{"formula": "Rb2CrI6", "sg": "Fm-3m", "xc": "r²SCAN+U+rVV10", "states at the Fermi level per eV per atom of its element (Cr 3d)": 0.020, "states at the Fermi level per eV per atom of its element (I 5p)": 1.03}